Simulation summary

Within DFT (r2SCAN), trigonal Sc₃Pt₂Zn (space group P3̄m1) is found to have a reflectance at 450 nm of 26 %, a reflectance at 550 nm of 43 %, a reflectance at 633 nm of 55 % and a reflectance at 650 nm of 57 %.
Within DFT (r2SCAN), HfCo4Cu (space group F-43m) is found to have a reflectance at 450 nm of 51 %, a reflectance at 550 nm of 58 %, a reflectance at 633 nm of 62 % and a reflectance at 650 nm of 64 %.
Within DFT (r2SCAN), monoclinic Ru₂SbTe₃ (space group Pm) is found to have a reflectance at 450 nm of 47 %, a reflectance at 550 nm of 46 %, a reflectance at 633 nm of 46 % and a reflectance at 650 nm of 45 %.
orthorhombic YMg₅Ni (space group Cmcm) was studied in DFT (r2SCAN), where its reflectance at 450 nm equals 71 %, its reflectance at 550 nm equals 72 %, its reflectance at 633 nm equals 70 % and its reflectance at 650 nm equals 70 %.